| crystal | space group | case | theory | N(E) within ~0.4 eV of E_F [states/eV per atom] |
|---|---|---|---|---|
| PdAgTl2Cl6 | Fm-3m | neutral Tl vacancy, 40-atom cell | GGA-PBEsol | 0.223 |
| Sr2PdNi3As4 | P-4m2 | neutral Ni vacancy (4-fold site), 30-atom cell | r²SCAN | 0.540 |